At the PET-OMat-S (machine-learned potential) level, PtInSn (space group I-4m2) shows an average volume per atom of 23 Å³ per atom. At the MACE-MPA-0 (machine-learned potential) level, AgGaZr2O6 (space group P4/mmm) shows an average volume per atom of 14 Å³ per atom.